crystal	symmetry	functional	remark	result
NaGe2N3	Cmc21	r2SCAN+rVV10	-	stabilisation energy of the self-trapped hole relative to the delocalised hole 0.41 eV; hole polaron level depth (ε_pol − E_VBM) 1.18 eV
ZrTi2O6	Pbcn	r²SCAN	-	stabilisation energy of the self-trapped hole relative to the delocalised hole 0.571 eV; hole polaron level depth (ε_pol − E_VBM) 1.62 eV
K2Te3 (potassium tritelluride)	Pnma	r2SCAN+rVV10	no self-trapped carrier was found	stabilisation energy of the self-trapped hole relative to the delocalised hole 0.00 eV
Cu2MgSiTe4	I-42m	r²SCAN	no self-trapped carrier was found	stabilisation energy of the self-trapped hole relative to the delocalised hole 0.00 eV